DFT results

With r²SCAN, we obtain for Al5GeO2N5 [P63mc] a calculated minimum direct band gap of 2.62 eV. With HSE, we obtain for GaSb3O6 [P21/c] a calculated minimum direct band gap of 3.15 eV.